First-principles data

La2Co5Zn5 in Pmmm by r2SCAN -> magnetic moment per atom 0.00 μB per atom
EuMg5Bi2Sb2 in P-3m1 by r2SCAN+rVV10 -> magnetic moment per atom 0.70 μB per atom
AgSeO3 in P-1 by r2SCAN+rVV10 -> magnetic moment per atom 0.00 μB per atom
CoP in Cmc21 by r2SCAN -> magnetic moment per atom 0.00 μB per atom
Sr3EuHf4O12 in Pm by r2SCAN -> magnetic moment per atom 0.35 μB per atom
CaYNb2O7 in Imma by r2SCAN -> magnetic moment per atom 0.00 μB per atom
C10H13Cl3CoN4 in Cc by r2SCAN+rVV10 -> magnetic moment per atom 0.10 μB per atom
Ce2PuO4Te in P4/mmm by r2SCAN+U -> magnetic moment per atom 0.75 μB per atom
GdScO2 in R-3m by r2SCAN -> magnetic moment per atom 0.00 μB per atom
Tl2UPu2S6 in C2/m by r2SCAN+rVV10 -> magnetic moment per atom 1.09 μB per atom
Fe3Co in I4/mmm by r2SCAN -> magnetic moment per atom 2.44 μB per atom; vs measured: Fe3Co (phase not stated): saturation moment per atom = 2.5 μB (approximate peak value of Fe-Co alloys near this composition)
Mg2NiAg in P4/mmm by r2SCAN -> magnetic moment per atom 0.00 μB per atom
HfTaRu2 in P4/mmm by r2SCAN -> magnetic moment per atom 0.09 μB per atom
Cr8Rh in I4/mmm by r2SCAN -> magnetic moment per atom 0.00 μB per atom
Ag3Fe2Br8 in C2/m by r2SCAN+U+rVV10 -> magnetic moment per atom 0.00 μB per atom
FeRuIr2 in I4/mmm by r2SCAN -> magnetic moment per atom 0.00 μB per atom
Sr3Ca5 in Cmmm by r2SCAN -> magnetic moment per atom 0.09 μB per atom
Co4TeO8 in P-1 by r2SCAN+U -> magnetic moment per atom 0.08 μB per atom
KVPO4·H2O in Pmn21 by r2SCAN+U -> magnetic moment per atom 0.00 μB per atom
NiPd14Pt in Amm2 by r2SCAN -> magnetic moment per atom 0.45 μB per atom
Cs3Ag2NiCl9 in P-3m1 by r2SCAN+U+rVV10 -> magnetic moment per atom 0.00 μB per atom
NaBaPuCl6 in P-31c by r2SCAN+U -> magnetic moment per atom 0.56 μB per atom
NiIr2Ga3 in P-3m1 by r2SCAN -> magnetic moment per atom 0.00 μB per atom
Fe2RuPt8 in C2/m by r2SCAN -> magnetic moment per atom 1.04 μB per atom